Computed values

Within hybrid DFT (HSE06), tetragonal GaMoHf4 (P4/mcc) is found to have a N(E) within ~0.4 eV of E_F of 0.708 states/eV per atom.

TaSnSi6C4Ge4 (Amm2) was studied in DFT (r2SCAN), where its N(E) within ~0.4 eV of E_F equals 0.278 states/eV per atom.

orthorhombic LuSe5 (Cmcm) (at 4.5 GPa) was studied in r²SCAN+D3(BJ), where its N(E) within ~0.4 eV of E_F equals 0.402 states/eV per atom.

Within DFT (PBEsol), tetragonal MnMoAs (P4/nmm) is found to have a N(E) within ~0.4 eV of E_F of 0.732 states/eV per atom and a largest atomic spin magnetic moment of 2.870 Bohr magnetons.

Within rev-vdW-DF2, orthorhombic Cr2P (Pnma) is found to have a N(E) within ~0.4 eV of E_F of 1.061 states/eV per atom, an electron spin polarization in an energy window around E_F of 0.99 % and a largest atomic spin magnetic moment of 1.053 Bohr magnetons.

trigonal Cr2ZrSe8 (P-3m1) was studied in mTASK, where its N(E) within ~0.4 eV of E_F equals 0.407 states/eV per atom.

Within PBEsol+D3, cubic As4PbS8 (F-43m) (at 4.5 GPa) is found to have a N(E) within ~0.4 eV of E_F of 0.310 states/eV per atom.

Within DFT (PBEsol), monoclinic Bi6In3SbAs2 (C2/m) is found to have a N(E) within ~0.4 eV of E_F of 0.532 states/eV per atom.

trigonal Be2HgS2Te (P3m1) was studied in r²SCAN-L, where its N(E) within ~0.4 eV of E_F equals 0.268 states/eV per atom.

trigonal TiMnSb2 (P-3m1) (spins up-up-down) was studied in BLYP+SOC, where its N(E) within ~0.4 eV of E_F equals 0.944 states/eV per atom, its largest atomic spin magnetic moment equals 2.825 Bohr magnetons, its maximum on-site orbital magnetic moment (absolute value) equals 0.047 Bohr magnetons and its energy relative to the ferromagnetically initialized state equals 61.45 meV per Mn atom.

orthorhombic Ni5CoSi6 (Pmm2) was studied in mBEEF, where its N(E) within ~0.4 eV of E_F equals 0.247 states/eV per atom.

Ca4La4Sb3As (Amm2) (on the lattice of Ba4La4Sb3As) was studied in DFT (r2SCAN), where its N(E) within ~0.4 eV of E_F equals 0.773 states/eV per atom.

tetragonal W2Ba3N6 (I4/mmm) was studied in DFT (r2SCAN), where its N(E) within ~0.4 eV of E_F equals 0.127 states/eV per atom.

tetragonal Ga8CoLa2 (P4/mmm) (+2% uniaxial strain along [100], other dimensions held) was studied in optB88-vdW, where its N(E) within ~0.4 eV of E_F equals 0.440 states/eV per atom.

trigonal W3NbSe7Te (P3m1) (+3% uniaxial strain along [1-100], other dimensions held) was studied in HSE06+D3(BJ), where its N(E) within ~0.4 eV of E_F equals 0.197 states/eV per atom, its strain energy per atom equals 9.570 meV per atom and its uniaxial stress (+ tensile, − compressive) equals 5.354 GPa.

triclinic C18H12AuS12 (P-1) was studied in r²SCAN+D3(BJ), where its N(E) within ~0.4 eV of E_F equals 0.122 states/eV per atom.

orthorhombic Ga6Ta5 (Cmmm) was studied in DFT (PBEsol), where its N(E) within ~0.4 eV of E_F equals 0.445 states/eV per atom.

tetragonal SnZnAg2S4 (P-42m) (P-42m order with 33% unlike pairs) was studied in DFT (PBEsol), where its N(E) within ~0.4 eV of E_F equals 0.486 states/eV per atom and its E − E(P-42c ordering) equals 176.4 meV per atom.

hexagonal Sn4Zr5 (P63/mcm) was studied in rSCAN, where its N(E) within ~0.4 eV of E_F equals 0.530 states/eV per atom.

Within AM05, orthorhombic Al2FeLa3O9 (Cmmm) (-0.8% uniaxial strain along [010]) is found to have a N(E) within ~0.4 eV of E_F of 0.191 states/eV per atom, an electron spin polarization in an energy window around E_F of -34.62 % and a largest atomic spin magnetic moment of 3.400 Bohr magnetons.

Within DFT-LDA, hexagonal Al6Zn2Mn (P-62c) is found to have a N(E) within ~0.4 eV of E_F of 0.473 states/eV per atom, a largest atomic spin magnetic moment of 0.000 Bohr magnetons and an electron spin polarization in an energy window around E_F of 2.75 %.

As measured, unstrained CrN (phase not stated) has an ordered moment of 2.4 μB (for Cr, 77 K). Within DFT (PBEsol), tetragonal CrN (I4/mmm) (-1% uniaxial strain along [100]) is found to have a N(E) within ~0.4 eV of E_F of 0.787 states/eV per atom, a largest atomic spin magnetic moment of 2.115 Bohr magnetons, a strain energy per atom of 1.017 meV per atom and a uniaxial stress (+ tensile, − compressive) of -3.483 GPa.

BaMoW2Se3 (P21/m) was studied in WC, where its N(E) within ~0.4 eV of E_F equals 0.434 states/eV per atom.

Within DFT (r2SCAN), trigonal Mo2TaSi3C6 (P3m1) is found to have a N(E) within ~0.4 eV of E_F of 0.399 states/eV per atom.